Simulation summary

Within PBEsol+D3, GaIn7Se5Te3 (space group P3m1) (remark: doubtful: it includes the strain energy of another functional's geometry) is found to have a heat of formation of -0.40 eV per atom.
Experimentally, KHF2 (I4/mcm) has a formation enthalpy of -219.98 kcal/mol (298 K). Within r²SCAN, potassium hydrogen difluoride (space group P6_3/mmc) is found to have a heat of formation of -2.41 eV per atom.
Within GGA-PBEsol, Co3Fe2Ga (space group Cmmm) is found to have a heat of formation of -0.14 eV per atom.
Within SG4, AgAsCu2Te4 (space group I-42m) is found to have a heat of formation of 0.05 eV per atom.